Calculated properties

Calculations on NiY4Sb [P21/m] with r2SCAN yield a nearest neighbours (Y–Ni) of 2.60 Å and a nearest neighbours (Y–Sb) of 3.11 Å.

Calculations on In3Pt7 [C2/m] with r2SCAN yield a nearest neighbours (Pt–In) of 2.75 Å.

With r2SCAN+rVV10, we obtain for InCaTe2 [P4/mmm] a nearest neighbours (Ca–Te) of 3.12 Å and a nearest neighbours (In–Te) of 3.12 Å.

Calculations on Co4BaAs12 [Im-3] with r2SCAN yield a nearest neighbours (Co–As) of 2.39 Å and a nearest neighbours (Ba–As) of 3.20 Å.

With r2SCAN, we obtain for Ag2Pd3Y [Cmmm] a nearest neighbours (Pd–Ag) of 2.82 Å and a nearest neighbours (Y–Pd) of 2.87 Å.

With r2SCAN+U, we obtain for Ni2Ag4F9 [C2/c] a nearest neighbours (Ni–F) of 1.96 Å and a nearest neighbours (Ag–F) of 2.21 Å.

With r2SCAN, we obtain for NpNiSr2S5 [Cmc21] a nearest neighbours (Ni–S) of 2.24 Å, a nearest neighbours (Np–S) of 2.63 Å and a nearest neighbours (Sr–S) of 2.96 Å.

With r2SCAN, we obtain for RhAgF6 [P-1] a nearest neighbours (Rh–F) of 1.88 Å and a nearest neighbours (Ag–F) of 2.15 Å.